DFT-r2SCAN run on Ca2 Cs2 O12 S3 (space group P213) finished: shear modulus = 24 GPa, E = 60 GPa
DFT-r2SCAN run on C3 Nb2 Sc1 (space group P-3m1) finished: calculated bandgap energy = 0.00 eV
DFT-r2SCAN run on Hf2PbN (space group P63/mmc), (0001) surface (remark: on the Hf side of (0001), with the saddle 0.63 eV below the gas) finished: H2O dissociation barrier starting from the gas-phase molecule at the r2SCAN level = 0.00 eV
DFT-r2SCAN run on Ga5 Hf1 Ir1(100) slab (space group P4/mmm) finished: work function Φ = 4.53 eV
r2SCAN+rVV10 run on chalcopyrite LiGaTe2 finished: total magnetic moment per atom = 0.00 μ_B/atom
DFT-r2SCAN run on Au3 Cu4 O12 Pb1 (space group Im-3) finished: atomic volume = 10.5 Å3/atom
DFT-r2SCAN run on As4 Sc3 Zr1(110) slab (space group P4/mmm) finished: surface energy σ = 0.72 J m-2
DFT-HSE06 run on FeCoGe2 (space group P21) finished: calculated bandgap energy = 0.00 eV
r2SCAN+rVV10 run on D0a Cu3Al(021) slab finished: surface energy σ = 1.73 J m-2
r2SCAN+U run on Cu3 O12 Ta2 Ti2(110) slab (space group Pn-3) (remark: may be polar) finished: surface energy σ = 1.40 J m-2
r2SCAN+U+rVV10 run on Fe1 Na2 O4 (space group Cmcm) finished: K_0 = 48 GPa
DFT-r2SCAN run on orthorhombic LiO2 finished: mass density = 2.40 g/cc, energy above the convex hull of competing phases = 33 meV/atom
r2SCAN+rVV10 run on B2AsP (space group Pmc21) finished: shear modulus = 156 GPa, E = 352 GPa
r2SCAN+DMFT at 600 K, paramagnetic run on K2 O4 Re1 (space group I4/mmm), double counting: following, kelvin: 600 finished: DMFT bandgap E_g in the PM phase = 0.0 eV, DFT+DMFT mass enhancement factor = 1.35, DMFT electronic specific heat coefficient per formula unit = 3.3 mJ/(mol K²), largest PM-state long-lived site magnetic moment along one axis calculated with DMFT = 0.21 μ_B, max. local √⟨m_z²⟩ (DMFT) = 1.59 μ_B
DFT-r2SCAN run on Ru3Al2Si (space group Cmmm) finished: atomic volume = 12.9 Å3/atom
DFT-r2SCAN run on Ge10 O26 Si3 (space group P42/mnm) finished: formation energy = -2.05 eV per atom
r2SCAN+rVV10 run on Ti2CBi (space group R-3m) (remark: the magnetic order is undecided) finished: total magnetic moment per atom = 0.07 μ_B/atom
DFT-HSE06 run on Ga8 O28 Pb1 Ti7 (space group P1) finished: formation energy = -2.38 eV per atom
r2SCAN+rVV10, against HSE06's band edges run on Be2 Te3 Zn1 (space group Cmc21), Te-site Sb (Sb_{Te}) finished: acceptor CTL w.r.t. VBM = 0.46 eV, distance of the deepest charge transition level from the closer band edge = 0.46 eV
DD-r2SCANH with spin-orbit coupling run on O2 Se1 Y2 (space group P-3m1) finished: smallest vertical gap relative to the band gap E_g, both from DD-r2SCANH = 0.23 eV
DFT-r2SCAN run on Co7 Ni2(10-10) slab (space group P-31m) finished: work function Φ = 4.52 eV
HSE06, with the vacuum from r2SCAN+rVV10 run on GaAlAs2O8 (space group P-1), (010) surface finished: EA (HSE06, most stable surface) = 5.86 eV
r2SCAN+rVV10 run on F5 Ga1 Pb1 (space group P212121) finished: hole self-trapping energy = 1.13 eV, STH level depth = 3.03 eV
an estimate of Ce³⁺'s light (r2SCAN+U ΔSCF and a learned potential's force constants, scaled to measurement) run on Gd1 O4 Rb2 Sc1 (space group P-31m) finished: estimated Ce³⁺ 5d–4f photoluminescence (PL) energy = 1.72 eV